Calculated properties

monoclinic aluminum oxide(010) (#15) (11.5 Å thick film) was studied in optPBE-vdW, where its calculated direct gap Eg,dir equals 3.611 eV. Experimentally, bulk Al2O3 (hR10, R-3c) has a band gap of 8.7 eV (ceramic, >99% purity).

Within GGA-PBEsol, neutral antisite platinum on the lanthanum sublattice (next to 3 Pt) in tetragonal La8IrPt5 (#82) (supercell size: 28 atoms) is found to have an electronic DOS in a window of about ±0.4 eV centered on the Fermi energy of 0.737 states/eV per atom.

Within HSE, a neutral N interstitial in ScIn6GaN8 (Pm) (32-atom cell) is found to have a calculated widest band gap in the vicinity of the Fermi level of 0.840 eV, a calculated E_LUMO − E_HOMO of 0.840 eV, a net spin magnetic moment per cell of 1 μB and a maximum local spin moment of 0.307 μB.

Iodine replacing selenium (site 4 of 6) in triclinic TeSe3O (#1) (1-in-18 replacement) was studied in r2SCAN+rVV10, where its energy of substitution equals 0.20 eV.

Within HSE, a (001)-oriented film of ordered Ba0.5Sr0.5 (approximately 10 Å thick) is found to have a calculated bandgap energy of 0.00 eV.

Antimony replacing tin (site 3 of 3) in monoclinic Mg6Sn5Bi (#12) (1-in-10 replacement) was studied in r²SCAN, where its energy of substitution equals -0.11 eV.

A neutral W-on-Hf antisite (site 1 of 2) in Hf2WIrO8 (Cmm2) (24-atom cell, from the pure elements) was studied in GGA-PBEsol, where its formation energy equals 5.21 eV.

Zn substituting for Ni in La6NiSn2 (Fm-3m) (1 in 4) was studied in GGA-PBEsol, where its electronic DOS in a window of about ±0.4 eV centered on the Fermi energy equals 1.013 states/eV per atom.

trigonal AcScTeO6 (#149) was studied in r2SCAN+rVV10, where its calculated direct gap Eg,dir equals 3.638 eV.

Within HSE06+D3, rhombohedral bismuth telluride (#160) is found to have a calculated bandgap energy of 0.71 eV. As measured, Bi2Te3 (R-3m) has a band gap of 0.15 eV (0 K).

Within GGA-PBEsol, a neutral H interstitial in YPd7Si2 (I4/mmm) (30-atom cell) is found to have an electronic DOS in a window of about ±0.4 eV centered on the Fermi energy of 0.278 states/eV per atom.

Gallium replacing molybdenum (site 1 of 2) in hexagonal molybdenum mononitride (#194) (1-in-16 replacement) was studied in r²SCAN, where its a-axis lattice constant equals 2.841 Å, its lattice constant c equals 11.49 Å, its mean dopant-site bond length (CN = 6) equals 2.295 Å and its change in average atomic volume equals 0.503 %.

Within r²SCAN, cobalt replacing copper (next to 8 Al and 2 Ru) in tetragonal RuIrCu2Al8 (#89) (1-in-8 replacement) is found to have an electronic DOS in a window of about ±0.4 eV centered on the Fermi energy of 0.409 states/eV per atom.

orthorhombic PtSiS(100) (#29) (5.8 Å thick film) was studied in WC, where its ionization potential equals 5.90 eV.

Germanium replacing carbon in Nb2AlC MAX phase (1-in-8 replacement) was studied in r²SCAN, where its a-axis lattice constant equals 3.151 Å, its lattice constant c equals 13.99 Å, its mean dopant-site bond length (CN = 6) equals 2.386 Å and its change in average atomic volume equals 3.393 %.

trigonal Ga3N2P(11-20) (#156) (6.8 Å thick film) was studied in HSE12 (remark: doubtful: it includes the strain energy of another functional's geometry), where its γ_surf equals 0.69 J/m^2.

Within PET-OMAD-S (machine-learned potential), tetragonal TiNb2Mo5 (#139) is found to have a formation energy from the elements of -0.10 eV per atom.

Within GGA-PBEsol, orthorhombic In8P5As2Sb (#38) is found to have a B0 of 59 GPa.

A neutral Te-on-Na antisite in Rb5NaO2Te (P4/mmm) (36-atom cell) was studied in EV93, where its net spin magnetic moment per cell equals 1 μB and its maximum local spin moment equals 0.218 μB.

A (010) film of CaInBr3 (about 14 Å thick, with Tl for the outermost In) was studied in HSE, where its calculated bandgap energy equals 3.30 eV.

Within r2SCAN+rVV10, the (010) surface of Sc2Fe2CSn2 (C2/m) (6.7 Å film) is found to have a magnetic moment per atom of 0.63 μB/atom.

rhombohedral CoCu5Sn6(11-20) (#148) (3.5 Å thick film) was studied in GGA-PBEsol (remark: doubtful), where its electronic DOS in a window of about ±0.2 eV centered on the Fermi energy equals 0.472 states/eV per atom.

Within LDA, the (001) surface of monoclinic potassium hexabromoiridate(IV) (#12) (5.9 Å thick film) (remark: doubtful: it includes the strain energy of another functional's geometry) is found to have a γ_surf of 0.17 J/m^2.

rock-salt neodymium phosphide(001) (5.8 Å thick film) was studied in BLYP+U, where its maximum local spin moment equals 2.867 μB.

Within GGA-PBEsol, a neutral Pt vacancy (site 1 of 3) in Mg2Pt4AlSi3 (P-4m2) (40-atom cell, from the pure elements) is found to have a formation energy of 1.87 eV.

Within r²SCAN, a neutral copper-site vacancy (site 2 of 5) in tetragonal Y2Cu7Al (#115) (supercell size: 40 atoms) is found to have an avg. 1NN radial relaxation around the defect (+ outward, − inward) of -0.049 Å and a maximum displacement of a host atom from its unrelaxed position of 0.197 Å.

tetragonal VMo4Ir5(110) (#123) (3.9 Å thick film) was studied in HSE, where its calculated bandgap energy equals 0.00 eV.

Sodium replacing calcium in monoclinic Ca4AlSn3 (#15) (1-in-16 replacement) was studied in HSE (remark: doubtful), where its electronic DOS in a window of about ±0.4 eV centered on the Fermi energy equals 0.172 states/eV per atom.

Within r²SCAN, rhombohedral CaCu4P2 (#166) is found to have an a-axis lattice constant of 3.995 Å and a lattice constant c of 22.36 Å.

Zinc replacing indium (next to 3 P and 1 Sb) in monoclinic In2GaP2Sb (#8) (1-in-12 replacement) was studied in HSE, where its energy of substitution equals 0.33 eV.

Within GGA-PBEsol, sulfur replacing fluorine in rhombohedral SrPdF6 (#166) (1-in-24 replacement) is found to have an a-axis lattice constant of 7.481 Å, a lattice constant c of 6.911 Å, a mean separation between the doped site and its nearest neighbour (NN) of 2.202 Å and a change in average atomic volume of 4.555 %.

Tellurium replacing sulfur in rhombohedral sodium hydrogen sulfide (#160) (1-in-12 replacement) was studied in r2SCANh, where its calculated widest band gap in the vicinity of the Fermi level equals 4.099 eV and its calculated E_LUMO − E_HOMO equals 4.099 eV.